With TASK, we obtain for the (11-20) face of PdHf2P2 (No. 194) (slab thickness = 7.8 Å) a vacuum work function of 3.91 eV.